First-principles data

* MgCaNH [#109]: DFT-PBE lowest zone-center optical phonon frequency (negative if imaginary) 46.06 1/cm, relative permittivity εr (electronic contribution, averaged over directions) 6.004, isotropically averaged refractive index n(λ → ∞) 2.450
* TaVN2 [P-6m2], +2% biaxial strain in the (0001) plane: PET-OMAD-S (machine-learned potential) lowest zone-center optical phonon frequency (negative if imaginary) 205.6 1/cm
* NiCdAu3Se4 [#215]: SevenNet-0 (machine-learned potential) lowest zone-center optical phonon frequency (negative if imaginary) -73.46 1/cm
* Mg3SbH3 [#221]: DFT-PBEsol lowest zone-center optical phonon frequency (negative if imaginary) -409.1 1/cm, relative permittivity εr (electronic contribution, averaged over directions) 7.054
* TlCsBr3 [#221]: SevenNet-0 (machine-learned potential) lowest zone-center optical phonon frequency (negative if imaginary) 23.57 1/cm
* Hg5S3Se2 [#119]: Stillinger-Weber (force field) lowest zone-center optical phonon frequency (negative if imaginary) 39.00 1/cm
* ZnMgPI [#156]: AM05 lowest zone-center optical phonon frequency (negative if imaginary) 62.17 1/cm
* chalcopyrite AgGaS2 [I-42d], at 4 GPa: DFT-PBEsol lowest zone-center optical phonon frequency (negative if imaginary) 17.85 1/cm